## InBAl₂Sb₂AsP in Pm, (2,2) superlattice
GGA-PBEsol results
ΔH_f: 0.03 eV per atom

## MoS2, sheet, two layers, turned 180°, S over Mo
PBE+D3(BJ) results
ionization energy: 5.44 eV

## WFe₂Al in Fm3̄m
LDA results
mean density of states in a window of roughly ±0.4 eV centred on E_F: 0.797 states/eV per atom
spin polarization near the Fermi level: 44.96 %
largest local spin magnetic moment μ_spin: 0.431 Bohr magnetons

## BiSbTe₃, two-dimensional (2D) nanosheet
PBE+D3(BJ) results
a-axis length: 4.289 Å
average nearest-neighbour interatomic distance: 3.051 Å
thickness between the outermost atoms: 7.503 Å